DFT results

Calculations on the gas-phase dissociative electron attachment e⁻ + WCl(NH2) → W(NH2) + Cl⁻ with r2SCAN-D4//ωB97X-D3(BJ) (remark: not checked against measurements; a ground state's spin is unsure) yield a 0 K thermochemical limit for the reaction of 1.44 eV.
Calculations on the gas-phase dissociative ionization e⁻ + SiMe3(NMe2) → SiMe2(NMe2) + CH3⁺ + 2 e⁻ with ωB97M-V//ωB97X-D3(BJ) (remark: not checked against measurements) yield a 0 K thermochemical limit for the reaction of 13.67 eV.
Calculations on the gas-phase dissociative electron attachment e⁻ + Ga(EtCp) → Ga + EtCp⁻ with B2GP-PLYP-D3(BJ)//ωB97X-D3(BJ) (remark: not checked against measurements) yield a 0 K thermochemical limit for the reaction of 1.94 eV.
Calculations on dissociative electron attachment to gas-phase WClBr yielding WCl⁻ + Br with r2SCAN-D4//ωB97X-D3(BJ) (remark: not checked against measurements; includes a large, rough spin-orbit shift; a ground state's spin is unsure) yield a 0 K thermochemical limit for the reaction of 2.67 eV.